{"formula": "m-HfO2(010) clad between Pt(111) electrode layers", "case": "Hf atom (bonded to 4 O at 1.97 to 2.08 Å, 1 Pt at 2.67 Å and 1 N at 2.74 Å; bonded to the added N; 2.5 Å into the monoclinic HfO2(010) from the electrode's outer plane) at interstitial N (1.2 Å outside the electrode's outer plane) in a stack", "xc": "r²SCAN ΔSCF", "remark": "atoms' shifts narrowly missed their lab check; one small model of the interface; the oxide's binding energies are probably too high", "difference of the Hf 4f binding energy from that of gaseous HfF4 (the solid's counted from the Fermi level, and the gas's from the vacuum level) [eV]": -9.31}
{"formula": "monoclinic HfO2(010) sandwiched between Mo(110) electrodes with 5.6 additional O atoms/nm²", "case": "Hf atom (bonded to 1 N at 2.03 Å and 5 O at 2.11 to 2.21 Å; bonded to the added N; 3.2 Å into the monoclinic HfO2(010) from the electrode's outer plane) at N on O's site (4.5 Å into the monoclinic HfO2(010) from the electrode's outer plane) in a stack", "xc": "PBEsol ΔSCF on r²SCAN geometries", "remark": "atoms' shifts narrowly missed their lab check; one small model of the interface; the oxide's binding energies are probably too high", "difference of the Hf 4f binding energy from that of gaseous HfF4 (the solid's counted from the Fermi level, and the gas's from the vacuum level) [eV]": -9.06}
{"formula": "TiN(001)/m-HfO2(010)/TiN(001) stack with 3.7 extra O atoms per nm²", "case": "Hf atom (bonded to 5 O at 1.94 to 2.25 Å and 1 H at 2.21 Å; bonded to the added H; 3.0 Å into the monoclinic HfO2(010) from the electrode's outer plane) at H on O's site (2.0 Å into the monoclinic HfO2(010) from the electrode's outer plane) in a stack", "xc": "r²SCAN ΔSCF", "remark": "atoms' shifts narrowly missed their lab check; one small model of the interface; a final state screened by an electron from the metal, up to 1 eV under the poorly screened one; the oxide's binding energies are probably too high", "difference of the Hf 4f binding energy from that of gaseous HfF4 (the solid's counted from the Fermi level, and the gas's from the vacuum level) [eV]": -8.52}